Simulation summary

| Crystal | Space group | Case | Functional | Remark | Result |
|---|---|---|---|---|---|
| glassy InGaZnO₄ | - | Ga atom (bonded to 4 O; to 5 O without the defect; 2.29 Å from the defect) at an O vacancy holding one H (charge +1; as H on metal; the missing O was bonded to 1 In, 1 Ga and 1 Zn; nearest metals In at 1.9 Å, Ga at 2.3 Å, Zn at 2.4 Å, In at 2.8 Å and In at 3.4 Å) | LAK on r2SCAN geometries | such values missed their lab check; a learned potential made the glass | NQCC C_Q for Ga-71 27.9 MHz |
| Sc/Nb co-doped tetragonal ZrO₂ (P42/nmc) with 6.25% Sc and 6.25% Nb on the cation sites | - | no applied stress, one SQS realization with cell contents Zr₂₈Sc₂Nb₂O₆₄ | DFT (LDA) | the same calculation in r2SCAN+rVV10 missed its lab check | one third of the trace of the static dielectric tensor at fixed strain 44.0; lowest principal static dielectric constant at constant strain 20.7; intermediate principal component of the static permittivity tensor (clamped) 53.2; highest principal static relative permittivity at constant strain 58.0 |
| orthorhombic tritantalum pentanitride | - | silicon incorporated on the tantalum sublattice (SiTa), 8f Wyckoff site, 6 N neighbours, mean distance 2.09 Å | DFT-HSE06 | not checked against measurements | (-1/+3) level relative to the valence band maximum 1.13 eV; (-1/+3) level's depth below the conduction band minimum 1.14 eV |
| GaN | F-43m | extrinsic stacking fault on (111), repeated every 49 Å | HSE06 on r2SCAN geometries | a shift away from the gap comes only from the repetition; may be wrong, to judge by measurements | calculated band-gap shrinkage 0.020 eV; valence band maximum relative to that of the perfect crystal 0.032 eV; CBM shift relative to the perfect crystal 0.012 eV |
| Pca2_1 HfO₂:Sc with 6.25% Sc on the cation sublattice and 1.56% compensating plus 1.56% uncompensated V_O on the O sublattice | - | no applied stress, one SQS realization with cell contents Hf₃₀Sc₂O₆₂ | DFT-PBEsol | not checked against measurements | one third of the trace of the static dielectric tensor at fixed strain 22.3; orientationally averaged ε∞ 5.31; static k value along the long a-axis at fixed strain 19.8; clamped static relative permittivity along b 24.1; static dielectric constant parallel to the polarization axis c at constant strain 23.0 |
| clean GaAs(110) | - | reaction Si (adatom) + Ga (top layer) → Si (top layer) + Ga (adatom) (an adatom's exchange into the top layer), 1.35 nm² cell | r2SCAN+rVV10 | not checked against measurements | activation energy barrier (Ea) 0.86 eV; activation energy for the back reaction 1.53 eV |
| pyrochlore bismuth iridate | - | r2SCAN-relaxed structure | PBEsol + Boltzmann transport with a constant relaxation time | the same calculation in r2SCAN missed its lab check on Hall coefficients for a constant mean free path | normal Hall coefficient at 295 K (low field, negative for n-type conduction) 2.92 ×10⁻¹⁰ m³/C |
| gaseous SiCl2(py)⁺ | - | doublet, cation of: dichloro(pyridine)silicon | ωB97X-D3(BJ) | - | center–ligand internuclear distance R(Si–Cl) 2.010 Å; R_Si–N 1.860 Å; Cl-Si-Cl bond angle 113 deg; θ_Cl-Si-N 106 deg |
| adsorbate-free Rh (111) facet | - | surface Rh atom (bonded to 9 Rh, and to Si of the adsorbate; level with the adsorbate-free surface's top heavy atom) beside intact adsorbed SiH(NMe2)3, coverage 1.01 × 10¹⁴ cm⁻² | PBEsol ΔSCF on r2SCAN+rVV10 geometries | its lab check passed, but had no case like this; partly dissociated, with a bond stretched by over 18%; at best metastable, as a reacted form is lower | Rh 3d5/2 core-electron binding energy (CEBE) from EF on a scale anchored to one measured line 307.01 eV; Rh 3d5/2 CLS relative to the substrate component -0.21 eV |
| dried a-SiO₂ with strained, exposed Si sites and 1.4 free OH/nm² | - | MoCl5 adsorbed on a full inhibitor layer of (dimethylamino)trimethylsilane (bound by SiMe3(NMe2) → SiC3H9* + C2H6N*; 0.7 per nm²), 1.45 nm² supercell | rev-vdW-DF2//r2SCAN+rVV10 | not checked against measurements; one patch of a glass that a learned potential made; the slab has a lower form | E_ads of the molecule (negative = bound) -0.83 eV |
| ordered Si₀.₅Ge₀.₅ | F4̄3m, cubic | primary knock-on silicon atom, 4-fold coordinated by Ge, 144 atoms in the cell, 0 K, knock-on direction ≈3° from [1̄1̄1̄] and 68° from an outward bond vector, Ge atom 4.1 Å ahead and 2.1 Å off that line | r2SCAN molecular dynamics | not checked against measurements | stored defect energy after relaxation (9.95 eV PKA) 7.02 eV |
| reaction H₃PO₄ + GeH₂(OH)(GeH₃) → H₂O + P(O)(OH)₂(OGeH₂GeH₃) in aqueous solution | - | solutes in molecular (undissociated) form, 1 M in pure water, implicit solvation only | ωB97M-V/C-PCM//B3LYP-D4 | checked against only a few measurements | change in Gibbs energy on reaction at 25 °C -4.5 kJ/mol |
| H interstitial in an amorphous In-Ga mixed oxide (In:Ga = 2:1 by moles of metal) | - | mean over 3 sites with 1 Ga around the site, Fermi level at the conduction band minimum, against ½H2 | DFT-HSE06 | a learned potential made the glass; not checked against measurements | q = -1 formation energy (hydride-only data for q = -1) 1.30 eV |
| fully H-covered Si(111) (one terminal H per top Si) | - | adsorbed product of the step Si-H* + Hf(NEtMe)4 → Si-Hf(NEtMe)3* + HNEtMe, coverage 0.87 × 10¹⁴ cm⁻² | r2SCAN on r2SCAN+rVV10 geometries | the product may have lower forms | vacuum-level shift upon adsorption (vs. the adsorbate-free surface) -1.04 eV |
| WS₂ (tungsten(IV) sulfide) | - | primary knock-on sulfur atom, 2H polytype, bonded to 3 W, 150-atom cell at 0 K, at r2SCAN+rVV10's lattice, kicked about 3° off the line of one of its bonds, towards that neighbour, 3° from pointing at a bonded neighbour, 47° from the c axis, on a line that passes 0.1 Å from the W atom 2.4 Å ahead, one trajectory after a recoil of 17.2 eV | r2SCAN molecular dynamics | - | instantaneous KE of the primary recoil (t = 39.31 fs) 6.69 eV; instantaneous KE of the primary recoil (t = 58.34 fs) 2.87 eV; instantaneous KE of the primary recoil (t = 87.39 fs) 0.69 eV; instantaneous KE of the primary recoil (t = 135.16 fs) 0.76 eV; instantaneous KE of the primary recoil (t = 201.01 fs) 0.44 eV; instantaneous KE of the primary recoil (t = 296.56 fs) 0.05 eV |
| the reaction SiI2CH3* → CH3* + SiI2* on Si-terminated ZrSi2(021) (axes c < a < b) | - | - | RPBE//rev-vdW-DF2 | not checked against measurements | energy of reaction with all species adsorbed separately -0.34 eV |